4H-SiC (No. 186), silicon monovacancy next to phosphorus incorporated on the carbon sublattice, 4H polytype, charge -3, C3v symmetry, atom: the defect's P, with 3 Si as neighbours by PBEsol at r2SCAN's lattice → highest local vibrational mode (LVM) frequency with only this atom allowed to move 379 cm⁻¹